First-principles data

Formula	Symmetry	System	Functional	Remark	Result
SbS<sub>2</sub>(0 1 0) surface	No. 12	atoms: as cut	r2SCAN+rVV10	-	semilocal IP 5.39 eV; electron affinity χ from a semilocal functional 4.18 eV
Bi<sub>2</sub>GaO<sub>5</sub>(1 1 1) surface	No. 15	-	r2SCAN	perhaps lowered by a distortion	surface energy γ 0.54 J m-2